Be3ZnS2Se2 (R3m)
functional: DFT-HSE06
theoretical Eg: 2.63 eV

alpha-Mg3Sb2, neutral vacancy on the Mg sublattice (6-fold site), antimony-rich, 45 atoms/cell
functional: MACE-MPA-0 (machine-learned potential)
formation energy: 0.59 eV

LuInAl2O6 (#146)
functional: DFT-PBEsol
static k value: 14.4

WMoSe4 (P-6m2), Sc substituting for W, 1 in 4
functional: DFT-PBE
remark: doubtful: it includes the strain energy of another functional's geometry
substitutional energy: -0.47 eV

Hf2Zr3TaN6 (P3m1)
functional: PET-MAD-S 1.6 (machine-learned potential)
C44: 154.1 GPa
Poisson's ratio νH in the Hill approximation: 0.191

MnCoP (Pnma), (010) surface, 6.9 Å film
functional: WC
workfunction: 4.30 eV

BiSbTe3 (#12), 2D sheet, 2 monolayers
functional: PBE+D3(BJ)
energy of cleavage: 0.46 J/m^2

Sb8S6TeSe5 (#6)
functional: r²SCAN+D3(BJ)
formation energy: -0.31 eV atom⁻¹